Computed values

With PET-MAD-S 1.6 (machine-learned potential), we obtain for SrSbS2Cl (space group C2/m) an energy of formation of -1.47 eV/atom. Calculations on orthorhombic LiSb$_{3}$O$_{4}$Br$_{2}$ (space group Amm2) with DFT-LDA (remark: doubtful: it includes the strain energy of another functional's geometry) yield an energy of formation of -1.60 eV/atom. Calculations on rhombohedral Ti$_{3}$NbCu$_{2}$Al$_{6}$ (space group R3m) with r²SCAN yield an energy of formation of -0.44 eV/atom. Calculations on monoclinic ordered Zn$_{0.5}$Hg$_{0.5}$Se (space group Cm) with SCAN (remark: doubtful: it includes the strain energy of another functional's geometry) yield an energy of formation of -0.46 eV/atom. With r²SCAN, we obtain for monoclinic Cu$_{2}$CdSiO$_{3}$Se (space group Cm) an energy of formation of -1.22 eV/atom. With DFT-LDA, we obtain for monoclinic ordered W$_{0.5}$Mo$_{0.5}$Ni (space group Pm) (remark: doubtful: it includes the strain energy of another functional's geometry) an energy of formation of -0.04 eV/atom. With HSE, we obtain for monoclinic AlBiO$_{2}$ (space group C2/m) an energy of formation of -1.86 eV/atom. With r²SCAN, we obtain for monoclinic Nb$_{4}$CN$_{3}$ (space group P2/m) an energy of formation of -1.15 eV/atom. Experiment gives HfSiO4 (hafnon (zircon structure), I41/amd) a formation enthalpy of -2050.6 kJ/mol (298 K, drop solution calorimetry). With DFT-LDA, we obtain for cubic HfSiO$_{4}$ (space group F$\bar{4}$3m) an energy of formation of -3.23 eV/atom. Calculations on orthorhombic Rb$_{2}$NaAgTiS$_{4}$ (space group C222) with GGA-PBEsol yield an energy of formation of -1.16 eV/atom. Calculations on SrPdAs (space group P63/mmc) with rSCAN yield an energy of formation of -1.06 eV/atom. With r²SCAN, we obtain for tetragonal MgB$_{2}$Se$_{4}$ (space group I4/m) an energy of formation of -0.45 eV/atom. With WC, we obtain for Cs2TeCl4Br2 (space group I4/mmm) an energy of formation of -1.49 eV/atom. Calculations on orthorhombic B$_{4}$P$_{2}$AsSb (space group Pmm2) with PET-OMAD-S (machine-learned potential) yield an energy of formation of -0.06 eV/atom. With PET-OMAD-S (machine-learned potential), we obtain for cubic PdAg$_{3}$ (space group Pm$\bar{3}$m) an energy of formation of -0.04 eV/atom. Calculations on cubic Al$_{3}$Sn (space group Pm$\bar{3}$m) with PET-OMAD-S (machine-learned potential) yield an energy of formation of 0.12 eV/atom.